According to DFT (LDA), a neutral Al antisite on the Ga site in ordered Ga0.4Al0.6 (Immm) (simulation box of 35 atoms) has a N(E) within ~0.4 eV of EF of 0.386 states/eV per atom.
According to PET-OMat-S (machine-learned potential), GeC7 (Amm2) has a mean atomic volume of 7.3 Å³ per atom.
At the PET-MAD-S 1.6 (machine-learned potential) level, CuKS2 (Cmcm) shows a lowest optical phonon frequency at Γ (imaginary shown as negative) of 21.93 cm-1.
According to DFT (LDA), the (11-20) ordered Ga0.5Al0.5P surface (P3m1) (film thickness 9.7 Å) (remark: doubtful: it includes the strain energy of another functional's geometry) has a surface formation energy of 0.95 J m⁻².
According to PBE+D3, Al substituting for Ge in α-cristobalite GeO2 (P41212) (1 in 8) (remark: doubtful: it includes the strain energy of another functional's geometry) has a substitution energy of -0.93 eV.
At the DFT-PBE level, the (11-20) TiKS2 surface (R-3m) (film thickness 5.5 Å) shows a surface formation energy of 0.32 J m⁻².
At the PET-MAD-S 1.6 (machine-learned potential) level, the (010) surface of Mg3ZnIn2 (P-62m) (9.9 Å film) shows a surface formation energy of 0.63 J m⁻².
At the SevenNet-l3i5 (machine-learned potential) level, the (10-10) 3R-InCuO2 surface (film thickness 4.8 Å) shows a surface formation energy of 1.18 J m⁻².
According to DFT-PBEsol, the (001) rock-salt AlAs surface (film thickness 13.1 Å) has a surface formation energy of 0.54 J m⁻².
According to DFT-r2SCAN, the (11-20) Y2OTe2 surface (P-6m2) (film thickness 4.0 Å) has a conduction band minimum below the vacuum level of 3.35 eV.
In the lab, CdSe (hexagonal, P63mc) shows an electron affinity of 4.95 eV. According to DFT-PBEsol, the (110) zinc-blende CdSe surface (F-43m) (film thickness 17.2 Å) has a conduction band minimum below the vacuum level of 4.71 eV.
According to DFT-PBEsol, the (110) ordered Hf0.5Zr0.5O2 surface (I4_1/a) (film thickness 3.6 Å) has a surface formation energy of 1.00 J m⁻².
According to DFT-PBE, ordered W0.6Mo0.4 (Fmmm) has a unit cell dimension a of 3.172 Å, a b of 4.486 Å, a c of 22.45 Å, a density of 15.45 g/cm3, an average nearest-neighbor distance of 2.742 Å and a minimum distance between any two atoms of 2.736 Å.
At the DFT (LDA) level, Mg4Ge2SnSiN8 (P1) shows a mean atomic volume of 11.9 Å³ per atom.
At the DFT-PBEsol level, Mg substituting for Al (next to 3 As and 1 P) in ordered AlP0.5As0.5 (R3m) (1/14 substitution) shows a calculated width of the largest electronic gap close to EF of 1.162 eV and a calculated E_gap (HOMO-LUMO) of 0.000 eV.
At the DFT-PBEsol level, the (11-20) HgTaS2 surface (R-3m) (film thickness 6.6 Å) shows an average nearest-neighbor distance of 2.463 Å, a film thickness (nucleus to nucleus) of 5.620 Å and a minimum distance between any two atoms of 2.288 Å.
At the DFT-r2SCAN level, Co3Mn3SO5 (P31m) (remark: not the ground state) shows a N(E) within ~0.4 eV of EF of 0.539 states/eV per atom, a spin polarization near the Fermi level of 15.21 % and a max. atomic spin moment ms of 3.880 Bohr magnetons.
According to DFT-PBEsol, a (0001) film of FeCo2 (about 12 Å thick ({111} on the underlying cubic axes), with Ir for the outermost Co) has a N(E) within ~0.2 eV of EF of 1.350 states/eV per atom and a max. atomic spin moment ms of 2.004 Bohr magnetons.
In experiments on bulk SnO (P4/nmm), the smallest direct gap is 2.27 eV. At the optB88-vdW level, a free-standing 2D crystal of SnO (Pmn2_1) (1-layer) shows a calculated min. direct gap of 3.007 eV.
At the DFT-r2SCAN level, C substituting for P in In3P2As (P-3m1) (1 in 8) shows a substitution energy of 3.49 eV.
At the DFT-PBEsol level, the (010) HgCd2STe2 surface (Imm2) (film thickness 6.7 Å) shows an ionization potential (IP) of 5.15 eV.
At the PBE+D3 level, a free-standing 2D crystal of ordered InSe0.5S0.5 (P-3m1) (1-layer) (remark: doubtful) shows a conduction band minimum below the vacuum level of 4.68 eV.
At the DFT (LDA) level, the (11-20) AlTi surface (P-6m2) (film thickness 8.5 Å) (remark: doubtful: it includes the strain energy of another functional's geometry) shows a surface formation energy of 1.75 J m⁻².
Measurements on ZnTe (F-43m) find a band gap of 2.25 eV (zinc blende). According to HSE06@PBE, ZnTe (F-43m) has a calculated min. direct gap of 2.209 eV.
According to DFT-PBE, the (10-10) Ru surface (film thickness 14.1 Å) has an average nearest-neighbor distance of 2.641 Å, a film thickness (nucleus to nucleus) of 12.36 Å and a minimum distance between any two atoms of 2.624 Å.
According to PBE+D3(BJ), In substituting for Sn (site 1 of 2) in Sn2Cu3Ag3 (Pmm2) (12.5% In doping) has a N(E) within ~0.4 eV of EF of 0.264 states/eV per atom.
At the SCAN level, a free-standing 2D crystal of Pt2SnS3Se3 (Cm) (thickness of 2 layers) (remark: doubtful) shows a conduction band minimum below the vacuum level of 4.68 eV.
According to DFT-r2SCAN, YGaAlN3 (Cc) has a calculated width of the largest electronic gap close to EF of 2.828 eV and a calculated E_gap (HOMO-LUMO) of 2.828 eV.
According to DFT-HSE06, the (010) Al4P2AsSb surface (Cm) (film thickness 4.1 Å) has an ionization potential (IP) of 6.15 eV.
At the PW91 level, a (100) slab of ordered PtGe0.5Si0.5 (t_film ≈ 8 Å, surface ∥ parent {110}_tet, Pd replacing the outermost Ge) shows a work function φ of 5.01 eV.
According to DFT-PBEsol, a neutral Zr vacancy defect in ordered Zr0.5Ti0.5Si (Pmc2_1) (simulation box of 32 atoms) has a N(E) within ~0.4 eV of EF of 0.465 states/eV per atom.
At the DFT-r2SCAN level, the (100) t-HfO2 surface (film thickness 7.1 Å) shows an ionization potential (IP) of 6.06 eV.